DFT results

Task: estimate the DFT-r2SCAN result for Sn3Zn2Te5 (space group R3m).
Answer: calculated Kane energy of the transition across the least direct gap 0.42 eV

Task: estimate the DFT-r2SCAN result for Sc2CdO4 (space group Pnma).
Answer: calculated Kane energy of the transition across the least direct gap 0.00 eV

Task: estimate the DFT-r2SCAN result for Tl4MgNb2O8 (space group C2/m).
Answer: calculated Kane energy of the transition across the least direct gap 0.23 eV

Q: What does DFT-r2SCAN give for AuCs2PO4 (space group C2/m) (gap: HSE06, wavelength: 589, thickness: 500)?
A: The calculated Kane energy of the transition across the least direct gap is 1.38 eV.

Q: What does DFT-r2SCAN give for In2SrP2 (space group P63/mmc)?
A: The calculated Kane energy of the transition across the least direct gap is 3.18 eV.

Q: What does r2SCAN+rVV10 give for InTe (space group R3m)?
A: The calculated Kane energy of the transition across the least direct gap is 3.06 eV.

Q: What does r2SCAN+U give for Mo2WO6 (space group P42/mnm)?
A: The calculated Kane energy of the transition across the least direct gap is 0.00 eV, the calculated height of the onset of absorption above the band gap is 0.43 eV, the birefringence at 589 nm is 0.109 and the refractive index at 589 nm is 3.38.

Task: estimate the r2SCAN+U result for CuBa2O3 (space group C2/m).
Answer: calculated Kane energy of the transition across the least direct gap 1.17 eV, calculated height of the onset of absorption above the band gap 0.03 eV, birefringence at 589 nm 2.467 and refractive index at 589 nm 2.10

Task: estimate the r2SCAN+U result for RhFeNa2O4 (space group P2/m) (gap: HSE06, wavelength: 193, thickness: 500).
Answer: calculated Kane energy of the transition across the least direct gap 0.07 eV

Task: estimate the DFT-r2SCAN result for TcLaO5 (space group I41/amd).
Answer: calculated Kane energy of the transition across the least direct gap 0.00 eV

Task: estimate the DFT-r2SCAN result for Hf8O15 (space group P1).
Answer: calculated Kane energy of the transition across the least direct gap 0.04 eV

Q: What does r2SCAN+rVV10 give for Rb2Te5 (space group P212121)?
A: The calculated Kane energy of the transition across the least direct gap is 0.00 eV and the calculated height of the onset of absorption above the band gap is 0.14 eV.